First-principles data

When gaseous HfF(NH3) (name: amminefluorohafnium) is calculated with ωB97M-V//ωB97X-D3(BJ) (remark: a ground state's spin is unsure; more diffuse functions might bind the anion more), the contribution of hydrogen 1s atomic orbitals to the molecular orbital holding the excess electron in the relaxed anion is 13 %, the contribution of nitrogen 2s atomic orbitals to the molecular orbital holding the excess electron in the relaxed anion is 6 %, the contribution of hafnium 5d atomic orbitals to the molecular orbital holding the excess electron in the relaxed anion is 5 %, the excess-electron MO fraction outside the free atoms' occupied AO shells (optimized anion) is 77 % and the excess-electron orbital RMS radius (optimised anion) is 4.0 Å.

We ran ωB97M-V//ωB97X-D3(BJ) on gaseous Mo(CO)3(PH3) (name: tricarbonyl(phosphine)molybdenum) and found that its contribution of hydrogen 1s atomic orbitals to the molecular orbital holding the excess electron in the relaxed anion is 5 %, its excess-electron MO fraction outside the free atoms' occupied AO shells (optimized anion) is 16 % and its excess-electron orbital RMS radius (optimised anion) is 2.3 Å.

We ran ωB97M-V//ωB97X-D3(BJ) on gaseous H3PO4 (name: phosphoric acid) (remark: the ion is at best metastable) and found that its contribution of hydrogen 1s atomic orbitals to the molecular orbital holding the excess electron in the relaxed anion is 31 %, its contribution of oxygen 2p atomic orbitals to the molecular orbital holding the excess electron in the relaxed anion is 7 %, its contribution of oxygen 2s atomic orbitals to the molecular orbital holding the excess electron in the relaxed anion is 5 %, its excess-electron MO fraction outside the free atoms' occupied AO shells (optimized anion) is 55 % and its excess-electron orbital RMS radius (optimised anion) is 2.8 Å.